Computed values

Crystal & Space group & Case & Theory & Remark & Effective diffusion activation energy, Mo vacancy mechanism, c direction, 300 °C, including vacancy formation and migration [eV] & Arrhenius activation energy of Dc for the Al antisite-vacancy pair at 300 °C, including defect formation and migration [eV] & Q2V,eff (∥ c, 300 °C), E_f,2V + Em,2V [eV] \\
\hline
Al8Mo3 & C2/m, #12 & 0.2 at.% excess Mo, cell with β = 101° & r2SCAN + dilute-defect thermodynamics & this method missed its lab check on diffusion in compounds; a lower path may exist; uses lower magnetic states in which it wasn't relaxed & 7.79 & 12.61 & 7.77 \\